Calculated properties

Calculations on interstitial H at the Σ5 (210)[001] symmetric tilt grain boundary in diamond-cubic Si (q = 0, areal solute density of 1 per 0.99 nm²) with DD-PBE0 (remark: not checked against measurements) yield a segregation energy from interstitial solution in bulk silicon to the energetically most favourable site (negative if bound) of -0.38 eV.
With transition-state theory on PBEsol with r2SCAN+rVV10's prefactor, we obtain for the Sb monomer at an A step (square microfacet) on Re(0001) (remark: the same calculation in r2SCAN+rVV10 missed its lab check on barriers; only a scale, as the barrier is under 3 kT) a terrace site-to-site jump frequency per path at 250 °C of 1.4e+11 s⁻¹ and a terrace site-to-site jump frequency per path at 400 °C of 2.3e+11 s⁻¹.
With DFT (r2SCAN), we obtain for N on O's site near the interface of amorphous Al2O3 on β-Ga2O3(-201) (3.3 Å from interface 1 on the β-Ga$_{2}$O$_{3}$ side) (remark: one site in one model; shallow levels aren't counted; a charge that is stable in HSE06 wasn't tried in r2SCAN) an equilibrium charge state for E$_{F}$ at E$_{V}$ of β-Ga$_{2}$O$_{3}$ of 2 e and a stable charge with the Fermi level at the CBM of β-Ga$_{2}$O$_{3}$ of -1 e.
Calculations on a substitutional Sc impurity at the Hf site complexed with a substitutional C impurity at the O site in monoclinic hafnium oxide (space group P2$_{1}$/c) (charge 0, spin 1/2, on the O site with 3 Hf at a mean 2.08 Å, about C1 symmetry, nucleus: O with 4 Hf at 2.11 to 2.27 Å, 2.55 Å from the atom with the most spin) with DD-PBE0 on HSE06 geometries yield a ¹⁷O A$_{iso}$ of -13.2 MHz, an anisotropic part b of the ¹⁷O hyperfine interaction (A∥ = a$_{iso}$ + 2b) of -4.21 MHz and a N↑ − N↓ in the atom's Voronoi cell of 0.031 electrons.
With r2SCAN+rVV10, we obtain for the reaction H(surface) + HBr(g) → Br(surface) + H2(g) on germanium (111), monolayer hydrogen-terminated (one H per top Ge atom), after 4.8 H per nm² are replaced by bromine (1.25 nm^2 surface supercell) (remark: this method missed its lab check on metals) a cumulative average reaction energy up to this coverage, starting from zero of -0.86 eV and a mean reaction energy between 2.4 nm⁻² and this coverage of -0.79 eV.
Calculations on gaseous BMe3(NCMe) (name: (acetonitrile)trimethylboron) with G0W0@ωB97X-D3(BJ)//ωB97X-D3(BJ) yield an E$_{B}$ of occupied level 7 (numbered from the HOMO, degenerate levels grouped) of 17.1 eV, an E$_{B}$ of occupied level 8 (numbered from the HOMO, degenerate levels grouped) of 17.4 eV and an E$_{B}$ of occupied level 9 (numbered from the HOMO, degenerate levels grouped) of 18.8 eV.
Calculations on the band of the bend of OH bonded to Si (the higher in wavenumber of 2 such; one mode per cell) at the reacting site after the step O-H* + SiMe3(NMe2) → O-SiMe3* + HNMe2 on OH/4H-SiC(0001) (1 ML, Si on-top sites) (supercell cross-section 1.0 nm²) with r2SCAN+rVV10 (remark: an idealized termination; the product may have lower forms) yield a wave number (harmonic) of 971 cm-1.
Calculations on the gas-phase abstraction reaction of SiCl(CH$_{3}$)$_{3}$ with SiCl$_{3}$ to give Si(CH$_{3}$)$_{3}$ and SiCl$_{4}$ with PW6B95-D3(BJ)//ωB97X-D3(BJ) yield a heat of reaction ΔH at 298 K of 40.0 kJ mol⁻¹.